DFT results

1. orthorhombic cobalt monoboride in Pnma, No. 62, sheared by +4.5% between the [001] and [010] axes: DFT-PBEsol density of states within about 0.2 eV of the Fermi level 0.208 states/eV per atom, energy relative to the unstrained cell 10.53 meV/atom, shear stress 9.899 GPa